Ti6Al2N (space group P-3m1) was studied in DFT (r2SCAN), where its mean density of states in a window of roughly ±0.2 eV centred on EF equals 0.952 states/eV per atom. ZnInPS (space group R3m, no. 160) was studied in DFT-PBEsol, where its lowest optical phonon frequency at Γ (imaginary shown as negative) equals 58.05 cm^-1. Zr2MoAu (space group Fm-3m, no. 225) (+3% equibiaxial strain in (001)) was studied in DFT (r2SCAN) (remark: without LO-TO splitting), where its highest optical phonon frequency at Γ equals 204 cm^-1. Within hybrid DFT (HSE06), ScNbP2 (space group R-3m) is found to have a ΔHf of -1.24 eV per atom.